Formula  Space group  Case  Functional  Remark  Result
Th(AsO₄)F  C2/m  at 300 K  r²SCAN  -  phonon thermal conductivity along the a axis 3.6 W/m-K
CaMnCuAs₂  I4̄m2  -  r²SCAN with spin–orbit coupling  -  Mn orbital magnetic moment (spin quantization axis along c) 0.016 μB; orbital magnetic moment of manganese with spins along the a axis 0.017 μB; orbital magnetic moment of arsenic with spins along the a axis 0.004 μB
V₁₂MnAl₃  Pmmm  -  r²SCAN with spin–orbit coupling  -  orbital magnetic moment of manganese with spins along the a axis 0.005 μB; Mn orbital magnetic moment (spin quantization axis along c) 0.004 μB
CaGe₄O₉  C2  Cl(O) center, site 4c at 0.22 0.67 0.4, in the growth that favours it most  r²SCAN with HSE06 band edges  -  defect formation energy at mid-gap 0.70 eV
ordered Sn₀.₅Ge₀.₅O₂  I4₁md  Geᵢ center, in the growth that favours it most  r²SCAN with HSE06 band edges  further charges may be stable  defect formation energy at mid-gap -0.38 eV
CaYIrGe₂  C2/m  193Ir Mössbauer spectrum  r²SCAN  -  Ir quadrupole splitting 3.32 mm/s; principal component of the electric field gradient at the iridium site 20.7 ×10²¹ V/m²; asymmetry parameter η of the Ir EFG tensor 0.49
Ti₃Rh₂IrGa₃  P6̄2m  193Ir Mössbauer spectrum  r²SCAN  -  Ir quadrupole splitting 1.78 mm/s; principal component of the electric field gradient at the iridium site 11.5 ×10²¹ V/m²; asymmetry parameter η of the Ir EFG tensor 0.04
NiPd5Cu2  Pbam  -  r²SCAN with spin–orbit coupling  -  MAE/V 0.050 MJ/m³; anisotropy energy E_ani 0.034 meV per magnetic atom
Cs2Pd3S4  Fmmm  holes  HSE06 with spin–orbit coupling  -  Seebeck coefficient at room temperature and a carrier concentration of 1e+18 cm⁻³ 680 μV/K; Seebeck coefficient at room temperature and a carrier concentration of 1e+19 cm⁻³ 481 μV/K; Seebeck coefficient at room temperature and a carrier concentration of 1e+20 cm⁻³ 285 μV/K; Seebeck coefficient at room temperature and a carrier concentration of 1e+21 cm⁻³ 99 μV/K
Pd₃AuSn  C2/c  197Au Mössbauer spectrum  r²SCAN  -  Au quadrupole splitting 0.93 mm/s; principal component of the electric field gradient at the gold site 7.86 ×10²¹ V/m²; asymmetry parameter η of the Au EFG tensor 0.84
BaLaAuTeS₂  Cmcm  197Au Mössbauer spectrum  r²SCAN+rVV10  -  Au quadrupole splitting 0.92 mm/s; principal component of the electric field gradient at the gold site 8.22 ×10²¹ V/m²; asymmetry parameter η of the Au EFG tensor 0.57
Ca₄GeSb  C2/c  -  r²SCAN  -  abs(CQ) for Sb 92.6 MHz; highest NQR transition frequency for Sb 25.7 MHz